Computed values

formula, case, method, remark, k_H/k_D for the reverse reaction at 125 °C, k_H/k_D for the reverse reaction at 400 °C
N vacancy near the pseudomorphic Al₀.₂₅Ga₀.₇₅N/GaN(0001) interface, "0.9 Å into the GaN from interface 2, the N face, (000-1), of GaN against Al0.25Ga0.75N, total charge +1, reaction: the N vacancy + H2 → 2 H on its cations", r2SCAN + harmonic transition-state theory, one path at one site in one model; the H2 is bound to the site; only H's modes are counted; no tunnelling; not checked against measurements, 1.8, 1.5
oxygen vacancy near the interface between a HfO₂/SiO₂ stack and Si₀.₅Ge₀.₅(001) strained to the silicon lattice, "0.3 Å into the Si0.5Ge0.5 from interface 1, the upper (001) face of Si0.5Ge0.5 against SiO2, total charge 0, reaction: Si-Si + HF → Si-F + H-Si", r2SCAN + harmonic transition-state theory, "one path at one site in one model; an end point may not be fully relaxed; more than one step, with one saddle converged; only H's modes are counted; no tunnelling; not checked against measurements", 2.0, 1.6
•As(Ga2As) dangling bond near the Al₂O₃/GaAs(001) interface with As termination, "1.2 Å into the GaAs from interface 1, the upper As-terminated (001) face of GaAs against Al2O3, total charge 0, reaction: As• + HF → As-F + H", r2SCAN + harmonic transition-state theory, "one path at one site in one model; the released atom ends up bonded, not free; an end point may not be fully relaxed; more than one step, with one saddle converged; only H's modes are counted; no tunnelling; not checked against measurements", 2.0, 1.6